Task: estimate the r²SCAN ΔSCF on r²SCAN+rVV10 geometries result for an F atom (bonded to 3 Hf of the surface) of reacted F2 (split into 2 × F (on Hf)) on (001) facet of monoclinic-phase HfO2, fluorinated to 7.6 bridging F per nm² (coverage 0.95 per nm²) (remark: not checked against measurements; one of several forms of this termination; the surface is metastable, as it has a lower form; other products may be lower).
Answer: F 1s BE shift (reference: F attached to F in F2 vapor) -5.21 eV, F 1s initial-state shift vs F bound to F in gaseous F2 -2.14 eV and final-state contribution ΔE_final to the F 1s BE shift from F bonded to a neighboring F in gaseous F2 -3.07 eV